[HSE06] Si2Te3 (disilicon tritelluride), substitutional aluminum on the silicon site (4-fold site) in a sheet, 1 in 16 (remark: doubtful: it includes the strain energy of another functional's geometry): substitution energy = -0.43 eV
[PET-MAD-S 1.6 (machine-learned potential)] Ta3MoS6Se2 (Imm2), N substituting for S (site 2 of 3), 1 in 12 (remark: doubtful: it includes the strain energy of another functional's geometry): substitution energy = 1.27 eV
[r²SCAN] monoclinic Ga7NP3As3 (Cm), substitutional antimony on the phosphorus site (site 2 of 3), 1 in 9: substitution energy = 1.11 eV
[r²SCAN] ZrSeTe, substitutional arsenic on the selenium site in a sheet, 1 in 12 (remark: doubtful): substitution energy = 1.44 eV
[optPBE-vdW] monoclinic Si6Ge5Sn (Pm), substitutional boron on the silicon site (site 4 of 6), 1 in 24 (remark: doubtful: it includes the strain energy of another functional's geometry): substitution energy = 0.76 eV
[r²SCAN] trigonal Ca3PdAl3Ge2 (P31m), substitutional silicon on the germanium site, 1 in 6: substitution energy = 0.38 eV
[optB88-vdW] tetragonal CaRuPtSi2 (I-4m2), substitutional gallium on the silicon site, 1 in 10 (remark: doubtful: it includes the strain energy of another functional's geometry): substitution energy = 0.46 eV
[PBEsol] tetragonal YCu2O4 (I4_1/a), substitutional gadolinium on the yttrium site, 1 in 4: substitution energy = 0.26 eV